r2SCAN run on ordered LaGa1.5Al2.5 (space group Ibam, No. 72) finished: Ga 4p electron count per atom (filled states) = 2.2, gallium 4p band centre (filled states only, Fermi level at zero) = -3.45 eV, Al 3p electron count per atom (filled states) = 2.0, aluminum 3p band centre (filled states only, Fermi level at zero) = -3.77 eV
r2SCAN run on La2Zn3Ga5 (space group P-4m2) finished: C11 = 121 GPa, C12 = 43.5 GPa, C13 = 61.4 GPa, C33 = 121 GPa, C44 = 51.5 GPa, C66 = 46.1 GPa
r²SCAN with spin–orbit coupling run on C17H18O4 (space group Cc, No. 9) finished: valence-band spin splitting = 0.00 meV, SOC-induced conduction-band spin splitting = 0.00 meV
r2SCAN run on CaThV2O8 (space group I-4m2, No. 119) finished: ⟨q_Bader⟩(Ca) = 1.66 e, ⟨q_Bader⟩(Th) = 2.87 e, ⟨q_Bader⟩(V) = 2.26 e, ⟨q_Bader⟩(O) = -1.13 e